## HfMoS4 [P-6m2], neutral sulfur-site vacancy (next to 3 Hf), 24-atom host supercell
PBE+D3(BJ) results
density of states within about 0.4 eV of the Fermi energy: 0.269 states/eV per atom

## CuZn [R-3m]
MS2 results
density of states within about 0.4 eV of the Fermi energy: 0.244 states/eV per atom

## Ag3In [P-3m1], neutral indium-site vacancy, 36-atom host supercell
DFT (PBEsol) results
density of states within about 0.4 eV of the Fermi energy: 0.303 states/eV per atom

## Mg5Zn [P2/m], Ag substituting for Zn, 1 in 4
DFT (PBEsol) results
density of states within about 0.4 eV of the Fermi energy: 0.363 states/eV per atom

## AgCu5Sn2 [Pmm2], lithium replacing silver, 1 out of 4
DFT (PBEsol) results
density of states within about 0.4 eV of the Fermi energy: 0.262 states/eV per atom

## ordered TaAs0.5P0.5 [Imm2], neutral arsenic-site vacancy, 36-atom host supercell
DFT (r2SCAN) results
density of states within about 0.4 eV of the Fermi energy: 0.260 states/eV per atom

## CaGe2 [P63mc], In substituting for Ge (site 2 of 2), 1 in 16
DFT (PBE) results
density of states within about 0.4 eV of the Fermi energy: 0.118 states/eV per atom

## Mo3CrN4 [P-6m2], tungsten replacing molybdenum (site 2 of 2), 1 out of 12
DFT (r2SCAN) results
remark: doubtful
density of states within about 0.4 eV of the Fermi energy: 0.529 states/eV per atom

## CsCl-type TaMo, zirconium replacing tantalum, 1 out of 16
DFT (PBEsol) results
density of states within about 0.4 eV of the Fermi energy: 0.721 states/eV per atom

## TiPt3Si3Ge [Pm]
DFT (PBE) results
density of states within about 0.4 eV of the Fermi energy: 0.494 states/eV per atom

## TaNbWVO8 [Pm]
DFT (r2SCAN) results
density of states within about 0.4 eV of the Fermi energy: 0.384 states/eV per atom
spin polarization near the Fermi level: 34.73 %
largest on-site spin moment: 1.285 μ_B

## Li4Ag2PbBi [R3m]
r2SCAN+SOC results
density of states within about 0.4 eV of the Fermi energy: 0.185 states/eV per atom

## MnTaSe2Te2 [P-6m2]
DFT (PBE) results
remark: not the ground state
density of states within about 0.4 eV of the Fermi energy: 0.540 states/eV per atom
spin polarization near the Fermi level: 13.76 %
largest on-site spin moment: 3.487 μ_B

## TaNbN2 [P-6m2]
DFT (PBE) results
density of states within about 0.4 eV of the Fermi energy: 0.187 states/eV per atom

## cubic double perovskite Sr2CrReO6
PBE+U results
remark: doubtful
density of states within about 0.4 eV of the Fermi energy: 0.238 states/eV per atom
spin polarization near the Fermi level: -94.62 %
largest on-site spin moment: 2.681 μ_B

## SnSTe [P3m1], bismuth replacing tellurium (site 2 of 2), 1 out of 8
DFT-LDA results
density of states within about 0.4 eV of the Fermi energy: 0.443 states/eV per atom

## K2WCl6 [Fm-3m], thallium replacing potassium, 1 out of 8
DFT (PBE) results
remark: doubtful
density of states within about 0.4 eV of the Fermi energy: 0.775 states/eV per atom

## Li3Ag [P63/mmc], Pd substituting for Ag, 25% Pd
DFT (PBE) results
density of states within about 0.4 eV of the Fermi energy: 0.352 states/eV per atom

## Y2PCl3 [P4/mmm]
DFT (PBEsol) results
remark: doubtful
density of states within about 0.4 eV of the Fermi energy: 0.223 states/eV per atom

## Ag2Cu2ZnCd [Imm2]
SCAN results
density of states within about 0.4 eV of the Fermi energy: 0.329 states/eV per atom

## Ba2MgInSi2 [Pmm2]
revPBE+D3(BJ) results
density of states within about 0.4 eV of the Fermi energy: 0.471 states/eV per atom

## Zn2C [Pnnm], platinum replacing zinc, 1 out of 16
AM05 results
density of states within about 0.4 eV of the Fermi energy: 0.148 states/eV per atom

## PdTeSe [P3m1]
DFT (PBE) results
density of states within about 0.4 eV of the Fermi energy: 0.408 states/eV per atom

## SrAg4AsSb [R3m], germanium replacing arsenic, 1 out of 4
MS2 results
density of states within about 0.4 eV of the Fermi energy: 0.192 states/eV per atom

## Sr2RuFeO6 [Fm-3m]
AM05 results
remark: not the ground state
density of states within about 0.4 eV of the Fermi energy: 0.501 states/eV per atom
spin polarization near the Fermi level: 34.44 %
largest on-site spin moment: 3.390 μ_B

## fcc Ag, substitutional platinum atom, 1 out of 27
DFT (PBE) results
remark: doubtful
density of states within about 0.4 eV of the Fermi energy: 0.238 states/eV per atom

## Co2ZrSi2 [I4/mmm], neutral Co vacancy, 25-atom cell
DFT (PBE) results
density of states within about 0.4 eV of the Fermi energy: 0.572 states/eV per atom

## TaMo3S4Se4 [P3m1], neutral antisite molybdenum on the selenium sublattice (site 2 of 4), 36-atom host supercell
GFN1-xTB (tight binding) results
remark: doubtful: it relaxed to a cell whose proportions differ from the given one's by over 8%
density of states within about 0.4 eV of the Fermi energy: 0.325 states/eV per atom

## In3Al3N4As2 [P3m1], neutral interstitial aluminum, 36-atom host supercell
DFT (r2SCAN) results
density of states within about 0.4 eV of the Fermi energy: 0.078 states/eV per atom

## ordered Nb0.8Ta0.2C [Amm2]
DFT (r2SCAN) results
density of states within about 0.4 eV of the Fermi energy: 0.722 states/eV per atom

## ThTiB4 [Cmmm], carbon replacing boron (site 2 of 3), 6.25% C doping
DFT (r2SCAN) results
density of states within about 0.4 eV of the Fermi energy: 0.243 states/eV per atom

## ZrMoN2 [P3m1], neutral molybdenum-site vacancy, -0.5% biaxial strain in the (0001) plane of the ordered structure, 36-atom supercell
DFT (PBEsol) results
density of states within about 0.4 eV of the Fermi energy: 0.461 states/eV per atom